Simulation summary

The (100) surface of Sr3AlHO4 in I4/mcm (ending in Sr over 2 O) was studied in r²SCAN, where its Sr surface-atom displacement along the outward normal, referenced to the slab center equals 0.07 Å.
Within r2SCAN with HSE06 band edges, Ba on K's site in KMgP3O9 in P-6c2 is found to have a transition level (1+/1-) above E_v of 5.41 eV and a transition level (1+/1-) below E_c of 1.61 eV.
Within r²SCAN, the sulfur–beryllium complex (S_C–Be_C) in diamond (carbon) (remark: at or just beyond a band edge in HSE06) is found to have a donor level (1+/0) above E_v of -0.27 eV.
Within r²SCAN, a neutral vacancy on the barium sublattice in orthorhombic barium lutetium oxide (BaLu2O4) in Pnma, orthorhombic (barium-rich environment) is found to have an E_f of 7.31 eV.
Interstitial O next to interstitial O in alpha-Al2O3 in R-3c was studied in HSE06 (remark: the host may rearrange around O_i(+2)), where its pairing energy for E_F at the VBM (isolated defects minus complex) equals 0.08 eV.
The (112) surface of AgBiCu2F8 in I422 (ending in F over F, F, F and AgBiCu2, from the bulk band edges) was studied in r²SCAN, where its CBM depth below vacuum equals 5.36 eV.
Within r2SCAN+rVV10 with HSE06 band edges, europium replacing cadmium in tetragonal Cd5TeS4 in I-4m2, tetragonal (under growth conditions most conducive to the defect, on the 2a site at (0, 0, 0)) is found to have a formation energy (charge +1, Fermi level at VBM) of 0.52 eV and a formation energy (charge 0, Fermi level at VBM) of 0.99 eV.
Within r²SCAN, triclinic AgNi(SO4)2 in P-1, triclinic is found to have a saturation magnetization of 0.081 T.